Simulation summary

Calculations on the gas-phase reaction LaHCl2 → LaCl2 + H with a collision-limit estimate on ωB97M(2)//PBE0-D3(BJ) (remark: not checked against measurements) yield a log10 of an upper bound on the high-pressure rate constant in s⁻¹ at 200 °C of -15.6, a log10 of an upper bound on the high-pressure rate constant in s⁻¹ at 300 °C of -10.2 and a log10 of an upper bound on the high-pressure rate constant in s⁻¹ at 400 °C of -6.3.
With a collision-limit estimate on CCSD(T)//PBE0-D3(BJ), we obtain for the gas-phase reaction [GaMe2(vinyl)]2 → 2 GaMe2(vinyl) (remark: not checked against measurements) a log10 of an upper bound on the high-pressure rate constant in s⁻¹ at 200 °C of 12.9.
Calculations on the gas-phase reaction AlCl3(C2H4) → AlCl3 + C2H4 with a collision-limit estimate on ωB97M(2)//PBE0-D3(BJ) (remark: not checked against measurements) yield a log10 of an upper bound on the high-pressure rate constant in s⁻¹ at 200 °C of 11.1, a log10 of an upper bound on the high-pressure rate constant in s⁻¹ at 300 °C of 12.1 and a log10 of an upper bound on the high-pressure rate constant in s⁻¹ at 400 °C of 12.7.
Calculations on the gas-phase reaction PtMe2(cod) → PtMe(cod) + Me (cod: 1,5-cyclooctadiene) with a collision-limit estimate on PBE0-D3(BJ) (remark: not checked against measurements) yield a log10 of an upper bound on the high-pressure rate constant in s⁻¹ at 200 °C of -13.0, a log10 of an upper bound on the high-pressure rate constant in s⁻¹ at 300 °C of -7.3 and a log10 of an upper bound on the high-pressure rate constant in s⁻¹ at 400 °C of -3.4.
With a collision-limit estimate on r²SCAN-D4//PBE0-D3(BJ), we obtain for the gas-phase reaction AsCl2(OH) → AsCl2 + OH (remark: not checked against measurements) a log10 of an upper bound on the high-pressure rate constant in s⁻¹ at 200 °C of -20.2, a log10 of an upper bound on the high-pressure rate constant in s⁻¹ at 300 °C of -13.6 and a log10 of an upper bound on the high-pressure rate constant in s⁻¹ at 400 °C of -8.9.
Calculations on the gas-phase reaction GaMe2(NEt2) → GaMe2 + NEt2 with a collision-limit estimate on CCSD(T)//PBE0-D3(BJ) (remark: not checked against measurements) yield a log10 of an upper bound on the high-pressure rate constant in s⁻¹ at 200 °C of -18.2, a log10 of an upper bound on the high-pressure rate constant in s⁻¹ at 300 °C of -11.6 and a log10 of an upper bound on the high-pressure rate constant in s⁻¹ at 400 °C of -6.9.
Calculations on the gas-phase reaction Fe(dmp)3 → Fe(dmp)2 + dmp (dmp: 3-dimethylaminopropyl) with a collision-limit estimate on r²SCAN-D4//PBE0-D3(BJ) (remark: not checked against measurements; a ground state's spin is unsure) yield a log10 of an upper bound on the high-pressure rate constant in s⁻¹ at 200 °C of 5.1, a log10 of an upper bound on the high-pressure rate constant in s⁻¹ at 300 °C of 8.1 and a log10 of an upper bound on the high-pressure rate constant in s⁻¹ at 400 °C of 10.2.
Calculations on the gas-phase reaction Zr(OiPr)4 → Zr(OiPr)3 + OiPr with a collision-limit estimate on ωB97M-V//PBE0-D3(BJ) (remark: not checked against measurements) yield a log10 of an upper bound on the high-pressure rate constant in s⁻¹ at 200 °C of -32.6, a log10 of an upper bound on the high-pressure rate constant in s⁻¹ at 300 °C of -23.3 and a log10 of an upper bound on the high-pressure rate constant in s⁻¹ at 400 °C of -16.7.